DFT results

When rhombohedral AlLiTe<sub>2</sub> (R-3m) is calculated with optB88-vdW (remark: without LO-TO splitting), the highest zone-center phonon is 335 cm-1.

When AuCu3-type Sn<sub>3</sub>Th ((001) in-plane biaxial strain of -1%) is calculated with DFT (r2SCAN) (remark: without LO-TO splitting), the highest zone-center phonon is 136 cm-1.